First-principles data

r2SCAN meta-GGA gives Na₂Ga₂O₂SSe (No. 6) (-2% (001) biaxial strain) a distance from Na to its farthest first-shell neighbor of 2.365 Å and a relative change in the (001) interplanar spacing of 1.801 %.

r2SCAN meta-GGA predicts that Na₂InGaH₄ (No. 38) (under uniaxial strain of +1.6% in the [001] direction) has a distance from Na to its farthest first-shell neighbor of 2.605 Å and a mean transverse strain ε_trans of -0.174 %.

r2SCAN meta-GGA predicts that Na₃InP₂ (No. 72) (-1% (001) biaxial strain) has a distance from Na to its farthest first-shell neighbor of 3.669 Å and a relative change in the (001) interplanar spacing of 0.842 %.

r2SCAN meta-GGA predicts that NaTl₃Br₄ (No. 65) (under uniaxial strain of +2% in the [010] direction) has a distance from Na to its farthest first-shell neighbor of 3.159 Å and a mean transverse strain ε_trans of -0.278 %.

r2SCAN meta-GGA gives Cs₂K₃NaH₄F₂ (No. 5) (+1.5% (001) biaxial strain) a distance from Na to its farthest first-shell neighbor of 2.485 Å and a relative change in the (001) interplanar spacing of -1.425 %.

HSE06 hybrid DFT predicts that K₂Na₂TiTe₄ (No. 21) (+2% (100) biaxial strain) has a distance from Na to its farthest first-shell neighbor of 3.082 Å and a relative change in the (100) interplanar spacing of -0.824 %.

r2SCAN meta-GGA gives Ba₆NaCd₂In₃ (No. 71) (+1% (010) biaxial strain) a distance from Na to its farthest first-shell neighbor of 4.264 Å and a relative change in the (010) interplanar spacing of -0.928 %.

HSE06 hybrid DFT predicts that Na2AuCoO4 (Cm) (+0.75% biaxial strain in the (100) plane) has a distance from Na to its farthest first-shell neighbor of 2.637 Å and a relative change in the (100) interplanar spacing of -0.097 %.

HSE06 hybrid DFT gives NaLiSrBr₄ (No. 8) (pressure: 1 GPa) a distance from Na to its farthest first-shell neighbor of 2.913 Å and a ΔV/V_0 of -7.032 %.

r2SCAN meta-GGA predicts that KNaTl2I4 (P2/m) (+1.5% uniaxial strain along [100]) has a distance from Na to its farthest first-shell neighbor of 3.357 Å and a mean transverse strain ε_trans of -0.522 %.

r2SCAN meta-GGA gives Na₃Li₃TePo₂ (No. 44) (under uniaxial strain of +1.5% in the [001] direction) a distance from Na to its farthest first-shell neighbor of 3.674 Å and a mean transverse strain ε_trans of -0.392 %.